Computed values

| formula | space group | case | expt. | functional | remark | result |
|---|---|---|---|---|---|---|
| VHfO4 | Pc, #7 | (001) plane strained biaxially by -2% | - | r2SCAN meta-GGA | - | lattice constant a 4.767 Å; unit-cell edge length b 4.813 Å; length of lattice vector c 5.408 Å; crystallographic density D_x 7.890 g cm⁻³; ⟨d_NN⟩ 1.879 Å; smallest first-neighbour distance of oxygen 1.796 Å |
| Mn2Na2Sb2O7 | P-3m1, #164 | - | - | PBE+U | - | lattice constant a 5.964 Å; length of lattice vector c 7.879 Å |
| BiSb3Se2Te4 | Cm | -1.6% biaxial strain in the (001) plane | - | GGA-PBEsol | - | lattice constant a 19.76 Å; unit-cell edge length b 4.139 Å; length of lattice vector c 7.365 Å; crystallographic density D_x 6.884 g cm⁻³; ⟨d_NN⟩ 2.950 Å; smallest first-neighbour distance of selenium 2.806 Å |
| MnVP | P4/nmm, #129 | (110) plane strained biaxially by +3% | - | GGA-PBE | doubtful | lattice constant a 3.493 Å; length of lattice vector c 6.244 Å; crystallographic density D_x 5.970 g cm⁻³; ⟨d_NN⟩ 2.414 Å; smallest first-neighbour distance of vanadium 2.474 Å; longest V bond length in the first coordination shell 2.768 Å |
| AgK2F4 | C2/m, #12 | - | - | GGA-PBE | - | lattice constant a 12.05 Å; unit-cell edge length b 3.581 Å; length of lattice vector c 6.690 Å; crystallographic density D_x 3.480 g cm⁻³; ⟨d_NN⟩ 2.341 Å; β angle of the conventional unit cell 120.0 ° |
| Ga2AlPAs2 | P3m1 | -0.75% biaxial strain in the (11-20) plane | - | r2SCAN meta-GGA | - | lattice constant a 3.943 Å; length of lattice vector c 9.627 Å; crystallographic density D_x 4.423 g cm⁻³; ⟨d_NN⟩ 2.397 Å; smallest first-neighbour distance of gallium 2.361 Å; longest Ga bond length in the first coordination shell 2.433 Å |
| GeO2 | Pa-3, #205 | at a pressure of 8 GPa | GeO2 (α, tetragonal, P42/mnm) at ambient pressure: density 6.239 g/cm³ (293 K) | GGA-PBE | - | lattice constant a 4.716 Å; crystallographic density D_x 6.626 g cm⁻³; ⟨d_NN⟩ 1.927 Å; ⟨d⟩ from the Ge site to its 6 NNs 1.927 Å |
| ordered WS1.5Te0.5 | Pmc21, #26 | -3.6% strain applied along the [100] axis | - | PBE+D3(BJ) | - | lattice constant a 3.122 Å; unit-cell edge length b 5.601 Å; length of lattice vector c 12.88 Å; crystallographic density D_x 8.725 g cm⁻³; ⟨d_NN⟩ 2.448 Å; smallest first-neighbour distance of sulfur 2.391 Å |